First-principles data

Hf(CH$_{3}$)(ads) → Hf(CH$_{2}$)(ads) + H(ads) on HfN(100) with mixed Hf/N termination was studied in harmonic transition-state theory on rev-vdW-DF2 (remark: this method missed its lab check on barriers; the barrier may be too low, as DFT didn't follow the whole path), where its log10 k$_{fwd}$ (s⁻¹) at 200 °C equals 7.8, its log10 k$_{fwd}$ (s⁻¹) at 300 °C equals 8.6, its log10 k$_{fwd}$ (s⁻¹) at 400 °C equals 9.2 and its log10 of the backward rate constant in site⁻¹ s⁻¹ at 300 °C and unit coverages equals 6.1.
the reaction AlH2Cl* → AlH2* + Cl* on Al-terminated Ni2Al3(10-11) was studied in harmonic transition-state theory on r2SCAN+rVV10//rev-vdW-DF2 (remark: the same calculation in rev-vdW-DF2 missed its lab check on barriers), where its log10 k$_{fwd}$ (s⁻¹) at 200 °C equals 11.2, its log10 k$_{fwd}$ (s⁻¹) at 300 °C equals 11.4, its log10 k$_{fwd}$ (s⁻¹) at 400 °C equals 11.6, its log10 of the backward rate constant in site⁻¹ s⁻¹ at 300 °C and unit coverages equals 9.9 and its log10 of the reaction probability per incident gas molecule at 300 °C equals 0.0.
the reaction cyclo[CH(O)CH2CH2CHCHCH2CH2CH]* → cyclo[CCH(O)CH2CH2CHCHCH2CH2]* + H* on Rh(100) was studied in harmonic transition-state theory on rev-vdW-DF2 (remark: this method missed its lab check on barriers), where its log10 k$_{fwd}$ (s⁻¹) at 200 °C equals 13.0, its log10 k$_{fwd}$ (s⁻¹) at 300 °C equals 13.1, its log10 k$_{fwd}$ (s⁻¹) at 400 °C equals 13.1 and its log10 of the backward rate constant in site⁻¹ s⁻¹ at 300 °C and unit coverages equals 6.3.
Within harmonic transition-state theory on r2SCAN+rVV10//rev-vdW-DF2, CH$_{3}$CH$_{2}$OH* dissociation to CH$_{3}$CHOH* and H* on the Ir(111) surface at a Cp precoverage of 1.9 nm⁻² (1.61 nm² cell) (remark: the same calculation in rev-vdW-DF2 missed its lab check on clean surfaces' barriers; the layer has a lower arrangement that the search missed) is found to have a log10 k$_{fwd}$ (s⁻¹) at 200 °C of 6.6, a log10 k$_{fwd}$ (s⁻¹) at 300 °C of 7.7, a log10 k$_{fwd}$ (s⁻¹) at 400 °C of 8.5 and a log10 of the backward rate constant in site⁻¹ s⁻¹ at 300 °C and unit coverages of 4.8.
the reaction Ni(Me-amd)* → Ni* + Me-amd* on Si-terminated NiSi2(111) precovered with 5.2 Cl per nm² (1.15 nm² cell, Me-amd: N,N'-dimethylacetamidinate) was studied in harmonic transition-state theory on optB88-vdW//rev-vdW-DF2 (remark: the same calculation in rev-vdW-DF2 missed its lab check on clean surfaces' barriers), where its log10 k$_{fwd}$ (s⁻¹) at 200 °C equals -3.0, its log10 k$_{fwd}$ (s⁻¹) at 300 °C equals -0.2, its log10 k$_{fwd}$ (s⁻¹) at 400 °C equals 1.7 and its log10 of the backward rate constant in site⁻¹ s⁻¹ at 300 °C and unit coverages equals -0.7.
Within harmonic transition-state theory on optB88-vdW//rev-vdW-DF2, SiH$_{3}$Cl(ads) → SiH$_{2}$Cl(ads) + H(ads) on MoSi$_{2}$(112) (tetragonal, Si termination, F precoverage 16.9 nm⁻²) (1.24 nm² cell) (remark: the same calculation in rev-vdW-DF2 missed its lab check on clean surfaces' barriers; the surface itself rearranges; the layer has a lower arrangement that the search missed; the layer rearranges into a higher form than its reference, and a lower one may exist; may include a further rebuilding of the surface) is found to have a log10 k$_{fwd}$ (s⁻¹) at 200 °C of -8.1, a log10 k$_{fwd}$ (s⁻¹) at 300 °C of -4.8 and a log10 k$_{fwd}$ (s⁻¹) at 400 °C of -2.4.
Within harmonic transition-state theory on rev-vdW-DF2, the reaction Al(C2H5)Cl* → Al(C2H5)* + Cl* on Al/Cu-terminated η2-CuAl(001) (axes b < c < a) (remark: this method missed its lab check on barriers) is found to have a log10 k$_{fwd}$ (s⁻¹) at 200 °C of 7.1, a log10 k$_{fwd}$ (s⁻¹) at 300 °C of 8.1, a log10 k$_{fwd}$ (s⁻¹) at 400 °C of 8.8 and a log10 of the backward rate constant in site⁻¹ s⁻¹ at 300 °C and unit coverages of 8.5.
Within harmonic transition-state theory on rev-vdW-DF2, SiI$_{3}$N(CH$_{3}$)$_{2}$(ads) → N(CH$_{3}$)$_{2}$(ads) + SiI$_{3}$(ads) on Mo$_{5}$Si$_{3}$(110) with Si termination (remark: this method missed its lab check on barriers; the path may rise further; only an estimate, as no saddle converged) is found to have a log10 k$_{fwd}$ (s⁻¹) at 200 °C of 11.8, a log10 k$_{fwd}$ (s⁻¹) at 300 °C of 11.8, a log10 k$_{fwd}$ (s⁻¹) at 400 °C of 11.9, a log10 of the backward rate constant in site⁻¹ s⁻¹ at 300 °C and unit coverages of -2.7 and a log10 of the reaction probability per incident gas molecule at 300 °C of 0.0.
Within harmonic transition-state theory on RPBE//rev-vdW-DF2, SiBr$_{2}$N(CH$_{3}$)$_{2}$(ads) → N(CH$_{3}$)$_{2}$(ads) + SiBr$_{2}$(ads) on C54-TiSi$_{2}$(131), Si/Ti-terminated, Miller indices referred to axes a < b < c (remark: a bond is so stretched that an adsorbate may be little more than its pieces; only an estimate, as no saddle converged; a reactant or product has no intact minimum; further bonds break past the saddle) is found to have a log10 k$_{fwd}$ (s⁻¹) at 200 °C of 5.0, a log10 k$_{fwd}$ (s⁻¹) at 300 °C of 6.3 and a log10 k$_{fwd}$ (s⁻¹) at 400 °C of 7.3.
the reaction Mo(N(CH3)2)4(NH2)* + H* → Mo(N(CH3)2)3(NH2)* + HN(CH3)2* on Mo/N-terminated β-Mo2N(001) was studied in harmonic transition-state theory on r2SCAN+rVV10//rev-vdW-DF2 (remark: the same calculation in rev-vdW-DF2 missed its lab check on barriers; may include the slab's own magnetism), where its log10(k$_{f}$/s⁻¹) at 200 °C, per site at unit coverages equals 0.0, its log10(k$_{f}$/s⁻¹) at 300 °C, per site at unit coverages equals 2.3, its log10(k$_{f}$/s⁻¹) at 400 °C, per site at unit coverages equals 3.9 and its log10 of the backward rate constant in site⁻¹ s⁻¹ at 300 °C and unit coverages equals -1.7.
Within harmonic transition-state theory on r2SCAN+rVV10//rev-vdW-DF2, the Langmuir–Hinshelwood step MoO$_{2}$Cl$_{2}$* + B* → MoO$_{2}$Cl* + BCl* on the (110) surface of Mo precovered with 23.2 B per nm² (1.12 nm² cell) (remark: the same calculation in rev-vdW-DF2 missed its lab check on clean surfaces' barriers; the barrier may be far too high, as the path may not begin at the reactant's lowest pose; may be too fast, as any rise to the separated fragments isn't counted) is found to have a log10(k$_{f}$/s⁻¹) at 200 °C, per site at unit coverages of 0.2, a log10(k$_{f}$/s⁻¹) at 300 °C, per site at unit coverages of 2.3 and a log10(k$_{f}$/s⁻¹) at 400 °C, per site at unit coverages of 3.9.
Within harmonic transition-state theory on rev-vdW-DF2, the reaction Ni(tmeda)Cl2* + SiCl3* → Ni(tmeda)Cl* + SiCl4* on Ni/Si-terminated NiSi(010) (axes b < a < c) (tmeda: tetramethylethylenediamine) (remark: this method missed its lab check on barriers) is found to have a log10(k$_{f}$/s⁻¹) at 200 °C, per site at unit coverages of -4.3, a log10(k$_{f}$/s⁻¹) at 300 °C, per site at unit coverages of -1.4, a log10(k$_{f}$/s⁻¹) at 400 °C, per site at unit coverages of 0.7 and a log10 of the backward rate constant in site⁻¹ s⁻¹ at 300 °C and unit coverages of 2.9.